Simulation summary

crystal	symmetry	case	method	remark	result	expt.
HfVS2Te2	P2/m	atomically thin sheet, 1 ML	rev-vdW-DF2	-	calculated bandgap energy 0.00 eV	-
Pt7Cu	Fm-3m	-	LDA	-	mean density of states in a window of roughly ±0.4 eV centred on E_F 1.165 states/eV per atom	-
PdAu6Cu	P4/mmm	neutral Au-on-Cu antisite, 32-atom cell, from the pure elements	HSE06	doubtful: it includes the strain energy of another functional's geometry	formation enthalpy 0.25 eV	-
Mg2Zn3S4O	C2	-	r2SCAN+D3(BJ)-ATM	-	calculated bandgap energy 2.77 eV	-
YPd5Al2	Fmmm	-	rev-vdW-DF2	doubtful	mean density of states in a window of roughly ±0.4 eV centred on E_F 0.265 states/eV per atom	-
TiBrClI	P21/m	-	PBEsol+DMFT	doubtful: the cell's symmetry or starting geometry may have kept it from a lower structure	calculated bandgap energy 0.00 eV	-
Ta2Mo5	R-3m	(10-11) surface plane, 11.4 Å slab	HSE06	doubtful: it includes the strain energy of another functional's geometry	surface energy per unit area 3.58 J m⁻²	-
Pd2Si	P4/nmm	Ge substituting for Si, 1 in 8	r2SCAN	-	cell length a 3.765 Å; unit-cell edge length c 6.244 Å; ⟨d⟩ from the doped site to its 9 NNs 2.631 Å; per-atom volume change ΔV/V_0 0.757 %	-
La2TiIr4P3	P-4m2	neutral Ti-on-Ir antisite defect (site 3 of 3), 30-atom supercell, referenced to the pure elements	PBEsol	-	formation enthalpy 2.56 eV	-
MoCuAl4	P4/mmm	-	PET-OMAD-S (machine-learned potential)	-	average volume per atom 16.8 Å³ per atom	-
LiRuO3	C2/m	neutral O vacancy (site 2 of 2), 30-atom cell, from the pure elements	MACE-MPA-0 (machine-learned potential)	-	formation enthalpy 1.72 eV	-
Be3Nb	R-3m	-	HSE06	-	mean density of states in a window of roughly ±0.4 eV centred on E_F 0.214 states/eV per atom	-
TiAlN	I-4m2	(100) surface plane, 8.3 Å slab	LDA	-	calculated bandgap energy 0.00 eV	-
Rh4InSe8	I-4m2	Te substituting for Se (4-fold site), 1 in 16	HSE06	-	mean density of states in a window of roughly ±0.4 eV centred on E_F 0.337 states/eV per atom	-
NaLi2AgI4	I-42m	(100) surface plane, 9.9 Å slab	HSE06	-	calculated bandgap energy 3.50 eV	-
L21 Zr2TiAl	-	-	HSEsol	-	net spin moment 0.67 μB/atom	-
MgY3Zn4	R-3m	neutral Zn vacancy (8-fold site), 32-atom cell, from the pure elements	PET-MAD-S 1.6 (machine-learned potential)	-	formation enthalpy 1.11 eV	-
Hf3C2N	P-3m1	(10-10) surface plane, 5.6 Å slab	vdW-DF3-opt2	doubtful: it includes the strain energy of another functional's geometry	surface energy per unit area 4.18 J m⁻²	-
Hf2Zr2NbS10	P-3m1	-	r2SCAN	-	mean density of states in a window of roughly ±0.4 eV centred on E_F 0.188 states/eV per atom	-
beta-Mn-type Mo3Al2C	-	Tl incorporated on the Al sublattice, site fraction 1/8	r2SCAN	-	mean density of states in a window of roughly ±0.4 eV centred on E_F 0.616 states/eV per atom	-
Sb8Se3	C2/m	-	HSEsol	-	calculated bandgap energy 0.00 eV	-
niobium disulfide (NbS2)	P-6m2	atomically thin sheet, 1 ML	r2SCAN+D3(BJ)	-	ΔH_f -1.19 eV per atom	-
AuO	C2/c	(001) surface plane, 5.1 Å slab	MACE-MPA-0 (machine-learned potential)	-	surface energy per unit area 0.80 J m⁻²	-
Al2Te5	C2/m	atomically thin sheet, N = 3 layers	vdW-DF-C09	-	EA 3.63 eV	-
WAlC2	P3m1	-	BLYP	-	mean density of states in a window of roughly ±0.4 eV centred on E_F 0.401 states/eV per atom	-
Mn2NiAl3	P4/mmm	-	r2SCAN	-	ΔH_f -0.44 eV per atom	-
Mg3InAlO6	R3m	N incorporated on the O sublattice (site 3 of 6), site fraction 1/18	r2SCAN	-	cell spin magnetic moment 1 μB; largest local magnetic moment (spin contribution) 0.551 μB	-
calcium chloride (CaCl2)	P42/mnm	Na incorporated on the Ca sublattice, site fraction 1/8	vdW-DF	doubtful: the cells may differ in a second way, such as a distortion that only some of them made, so their differences needn't come from the stated change	substitution energy E_sub 4.58 eV	-
ZrSnSSe3	Pm	sheet, 2 layers	rev-vdW-DF2	doubtful	valence band maximum below the vacuum level 6.15 eV	-
baddeleyite-type titanium dioxide	-	(010) surface plane, 4.9 Å slab	SCAN	doubtful: it includes the strain energy of another functional's geometry	surface energy per unit area 2.00 J m⁻²	TiO2 (rutile, P42/mnm): mean surface energy = 2.2 J/m² (calorimetry)
V3WAl2C2	P3m1	(11-20) surface plane, 7.3 Å slab	SOGGA	-	mean density of states in a window of roughly ±0.2 eV centred on E_F 0.632 states/eV per atom	-
tetragonal scheelite bismuth vanadate	I41/a	Co incorporated on the Bi sublattice, site fraction 1/4	r2SCAN+rVV10	-	substitution energy E_sub 2.85 eV	-